Simulation summary

Calculations on an O atom (bonded to 3 In and 1 Ga; 2.77 Å from the defect) at interstitial H (charge -1; as a hydroxyl; nearest metals In at 2.5 Å, Ga at 2.7 Å, In at 2.8 Å, In at 2.8 Å and Ga at 2.9 Å) in amorphous In-Ga oxide (In:Ga = 2:1) with HSE06 on r2SCAN geometries (remark: such values missed their lab check; a learned potential made the glass; it may ionize in a larger cell; metals trap two of the electrons, and in HSE06 such forms are almost never as stable as charge +1; includes a lasting rearrangement of the glass) yield a ¹⁷O quadrupole coupling C_Q (eQV_zz/h) of 2.10 MHz.
Calculations on a 6-atom Mg cluster on Si(100)-(2×1), with one H on each dimer atom (lowest form found, unreacted with the surface) with rev-vdW-DF2 (remark: the same calculation in r2SCAN+rVV10 missed its lab check; includes a change of depth between the clusters; a larger cell may hold a lower, longer shape; rests on an intact structure that is metastable against reacting with the surface) yield a ΔE of fission into supported clusters of size 4 and 2 of 0.60 eV and a ΔE of fission into supported clusters of size 3 and 3 of 0.51 eV.
With ωB97M-V/SMD//B3LYP-D4, we obtain for the aqueous cleavage of the In-O bond of In(OH)2(H2O)-OZn(OH)(H2O)2 (a cluster model of an oxide of In, Ga, Zn or Sn, such as IGZO or ITO) by HCl (with 3 extra waters treated explicitly, 1 mol L⁻¹ preassembled etchant, metal first coordinates the incoming group) (remark: this method missed its lab check; includes the metal's uptake of water; the metal may hold too few waters; forms with a further bridge, which can be much lower, were left out) an INT electronic energy vs. separated reactants (non-water ligand added to metal, target bond unbroken) of -149.4 kJ mol⁻¹ and an electronic energy ΔE of the second TS (rupture of the In–O bond) measured from the separated reactants of -116.6 kJ mol⁻¹.
Calculations on an O atom (neighbours Zn at 1.93 Å (which has 4 O), Zn at 2.04 Å (4 O), In at 2.21 Å (5 O), In at 2.47 Å (6 O); 2.46 Å from the defect) at an O vacancy (charge 0; the missing O was bonded to 2 In and 2 Zn; nearest metals Zn at 1.7 Å, In at 1.8 Å, In at 2.1 Å, Zn at 2.3 Å and Zn at 3.0 Å) in amorphous In-Zn oxide (In:Zn = 1:1) with LAK on r2SCAN geometries (remark: such values missed their lab check; a learned potential made the glass) yield a ¹⁷O quadrupole coupling C_Q (eQV_zz/h) of -2.06 MHz and a quadrupolar asymmetry of 0.25.
With RPBE//rev-vdW-DF2, we obtain for CH3CH2OH* → CH3CH2O* + H* on Rh(111) precovered with 3.0 PF3/nm² (lateral cell area: 1.01 nm²) (remark: not checked against measurements) a Δ_rE for separately adsorbed species of -0.01 eV.
Calculations on gallium incorporated on the phosphorus sublattice in ZB InP (ground-state configuration in each charge state) with DFT (r2SCAN) (remark: the spin is unsure) yield a lowest principal elastic dipole moment at charge 0 (positive sign: defect expands the lattice) of 2.4 eV, a median of the three elastic dipole tensor eigenvalues for the defect with charge 0 (positive when the crystal tends to expand) of 2.4 eV and a largest principal value of the elastic dipole tensor in charge state 0 (positive for lattice expansion) of 6.4 eV.
With DFT (r2SCAN), we obtain for diffusion of Zn along the coincidence interface between Rh(111) and N-terminated TiN(111) (16:13 coincidence cell, rotation angle 13.9°, TiN strained by -0.4% and -0.4%) (remark: this method missed its lab check; an idealized interface) an excess energy of Zn on a substitutional site over the most favorable Zn configuration there of 0.00 eV and an energy difference between the substitutional Zn–vacancy pair on Rh sites and the most stable state of Zn there of 0.44 eV.
With HSE06 ΔSCF on r2SCAN+rVV10 geometries, we obtain for a Cl atom (bonded to Si, and to Zr of the surface; one of 3 alike) of intact adsorbed Si2Cl6 on ZrO2(-111) (monoclinic, clean surface) (surface coverage 0.75 nm⁻²) (remark: not checked against measurements; at best metastable, as a reacted form is lower) a Cl 2p3/2 binding energy minus that of Cl bonded to Si in gaseous Si2Cl6 of -1.80 eV.
With DFT (r2SCAN), we obtain for a Ga atom (bonded to 5 O; 3.67 Å from the defect) at an O vacancy holding one H (charge -1; as H on metal; the missing O was bonded to 3 In and 1 Zn; nearest metals In at 1.6 Å, In at 2.0 Å, Zn at 2.1 Å, In at 2.7 Å and In at 3.4 Å) in amorphous phase of In-Ga-Zn-O with 5:1:3 cation stoichiometry (remark: not checked against measurements; a learned potential made the glass; it may ionize in a larger cell; metals trap two of the electrons, and in HSE06 such forms are almost never as stable as charge +1; without the cell's charged background, about 0.2 eV higher per unit of positive charge; with the core hole its sign may differ) an initial-state ΔBE(Ga 1s) vs. the Ga mean in the defect-free film of 0.17 eV and a defect-induced initial-state shift in the Ga 1s binding energy of the same atom of -0.04 eV.
Calculations on magnesium incorporated on the titanium sublattice in anatase (TiO2) (μ_tot(q = -1) = 1 μB, μ_tot(q = -2) = 0 μB) with hybrid DFT (HSE06) (remark: one charge is never the lowest (negative U); from an extrapolated curve; such barriers missed their lab check, and real ones can be far lower) yield an electron capture barrier from Marcus theory (initial charge state -1) of 0.30 eV.
Calculations on an oxygen monovacancy in zircon-type ZrSiO4 (charge state +1, total spin 1/2, point group approx. Cs) with hybrid DFT (HSE06) (remark: this charge is never the stable one) yield a net unpaired spin on all oxygen atoms combined of 0.34 electrons, a net unpaired spin on all silicon atoms combined of 0.53 electrons and a net unpaired spin on all zirconium atoms combined of 0.14 electrons.
Calculations on the reaction Sc(MeCp)3* → Sc(cyclo[C(CH2)CHCHCHCH])(MeCp)2* + H* on Al/Sc-terminated Al3Sc(111) precovered with 2.5 CH3CH(CH2)CH3 per nm² (lateral cell area: 2.03 nm²) with rev-vdW-DF2 (remark: this method missed its lab check on clean surfaces' barriers; the surface itself rearranges; the layer rearranges into a higher form than its reference, and a lower one may exist; any barrier to entering the layer is left out) yield a transition-state energy referenced to the vapour-phase reactant of -0.30 eV.
Calculations on zirconium incorporated on the aluminum sublattice next to oxygen incorporated on the nitrogen sublattice in wurtzite AlN (charge -1, spin 1/2, about Cs symmetry, nucleus: N with 3 Al at 1.85 to 1.88 Å and 1 Zr at 2.12 Å, 2.12 Å from the atom with the most spin, mean of 2 alike) with DD-PBE0 on HSE06 geometries yield a ¹⁴N Fermi contact hyperfine constant of -0.26 MHz, a ¹⁴N anisotropic hyperfine constant b (A∥ = a + 2b) of 1.45 MHz, a ¹⁴N nuclear quadrupole coupling constant of -0.84 MHz and a Voronoi spin population of the atom of 0.042 electrons.
With hybrid DFT (HSE06), we obtain for platinum incorporated on the aluminum sublattice in cubic Al3InAs4 (No. 215) (chemically ordered alloy) a spectral width of the emission at T = 300 K (e⁻ capture, initial q = 0) of 0.23 eV.
Calculations on the band of the antisymmetric Hf-O stretch of O bonded to Hf and three Zn (mixed with the Zn-O stretch of O bonded to Hf and three Zn; one mode per cell) at the reacting site after the step HfCl4 → HfCl3* + Cl* on clean wurtzite ZnO(10-10) (A_cell = 1.3 nm²) with r2SCAN+rVV10 (remark: not checked against measurements; the product may have lower forms; less sure, as it couples to atoms that were held) yield an out-of-plane IR intensity per cell of 0.6 km/mol.
With HSE06 on r2SCAN geometries, we obtain for an O atom (bonded to 3 In and 1 Ga; 3.82 Å from the defect) at interstitial H (charge +1; as a hydroxyl; nearest metals Ga at 2.5 Å, In at 2.5 Å, Ga at 2.7 Å, In at 2.7 Å and Ga at 3.0 Å) in amorphous In-Ga-O with In:Ga = 3:1 (remark: such values missed their lab check; a learned potential made the glass; includes a lasting rearrangement of the glass) a ¹⁷O quadrupole coupling C_Q (eQV_zz/h) of -3.12 MHz.
Calculations on the decomposition Al(CH3)ClI* → AlClI* + CH3* on CuAl(001) in its η2 phase (Al/Cu-terminated, axes b < c < a) with rev-vdW-DF2 (remark: this method puts whole depositions too far uphill) yield a Δ_rE for separately adsorbed species of 0.20 eV.
Calculations on a ligand-exchange intermediate for Ti(CH3)3I(g) + Al(CH3)3(g) → Ti(CH3)4(g) + Al(CH3)2I(g) (off-path singlet with both the original and the newly formed bonds) with PBE0-D3(BJ)//ωB97X-D3(BJ) (remark: not checked against measurements) yield an enthalpy at 298 K with respect to the infinitely separated reactants of -30.5 kJ mol⁻¹.
With hybrid DFT (HSE06), we obtain for an As atom (bonded to 1 Ga at 2.42 Å, 1 Al at 2.57 Å and 1 In at 2.69 Å; 4.2 Å from the defect's centre; 0.6 Å into the In0.5Ga0.5As from the interface) at an As dangling bond (backed by one As, one Ga and one In) with O in place of the As (charge -2; 1.6 Å into the In0.5Ga0.5As from the interface) in a stack of Al2O3 on As-terminated In0.5Ga0.5As(001) (remark: one small model of the interface; the alloy is an ordered stand-in; includes a wider rearrangement of the stack) a ground-state IAO charge of As of -0.36 e.
Calculations on interstitial H at the coincidence interface of C54 TiSi2(001) with N-terminated wurtzite AlN(000-1) (one solute atom per 0.79 nm², matched at 4:9 surface cells, rotated by 0.1°, AlN strained by 2.5% and 1.9%, with a the shortest axis and c the longest) with DFT (r2SCAN) (remark: this method missed its lab check; an idealized interface, with no sites tried inside the AlN; on the faces it's nearly two separate defects; the conductor would break within itself first; the fracture surfaces are metastable) yield a free-surface minus interface segregation energy per solute atom (Rice-Wang, negative = embrittling), with the solute on the TiSi2 fracture surface of -0.86 eV and a solute-induced change in the work of separation per unit area, with the solute left on the TiSi2 fracture surface of -0.18 J m-2.
Calculations on a free-standing Hf0.5Zr0.5O2 slab (parent phase: polar orthorhombic Pca21, orientation: (100), cation layers: 6) (c-axis polar, Hf and Zr planes alternating, (1×2) cell, no adsorbates, 2 Sc substituted for Hf and 1 O vacancy in each 51 Å² cell, dopants in the first cation layer at the face of lower vacuum level before doping) with r2SCAN+rVV10 (remark: this method missed its lab check; the doped film is only metastable with the dopants in the middle; includes a rearrangement of a face with the dopants in the middle) yield a Sc segregation energy relative to the central layer of the film, negative for favorable segregation of -0.655 eV per Sc.
With r2SCAN+rVV10, we obtain for a 5-atom niobium cluster supported on clean CoSi2(111) with Si-Co-Si trilayer termination (lowest total energy among the structures sampled, no cluster-surface reaction) (remark: this method missed its lab check; a larger cell may hold a lower, longer shape; rests on an intact structure that is metastable against reacting with the surface; the flat form isn't level) a binding energy per atom relative to isolated adatoms (positive = bound) of -1.11 eV, a detachment energy of one atom to an isolated adatom of -1.39 eV, an energy per atom relative to the bulk metal of 0.33 eV, an average energy per atom needed to remove all atoms of the cluster from the surface to vacuum as free atoms of 6.43 eV and a ΔE of fission into supported clusters of size 3 and 2 of -0.47 eV.
With DD-r2SCAN, we obtain for tin incorporated on the yttrium sublattice in cubic Y2O3 (No. 206) (Y site with 6 O ligands, mean bond length 2.28 Å, net spin moment 0 μB when the charge is +1 and 1 μB when it is 0) (remark: one charge is never the lowest (negative U); such values missed their lab check) a structural relaxation energy of the q = +1 state from the atomic positions of the q = 0 state of 1.91 eV, a S (q = +1, from the q = 0 geometry) of 35, an effective phonon energy at charge +1, +1/0 configuration coordinate of 52 meV and an effective phonon energy at charge 0, +1/0 configuration coordinate of 38 meV.
With PW6B95-D3(BJ)//ωB97X-D3(BJ), we obtain for the gas-phase oxidative addition of HI to Ir(CH2CHCH2)(CO)2 to form IrH(CH2CHCH2)I(CO)2 (remark: the same calculation in ωB97M-V missed its lab check on transition metals' reaction enthalpies; the path may end in a higher isomer of the product) a reaction enthalpy ΔH_r (298 K) of -103.8 kJ mol⁻¹.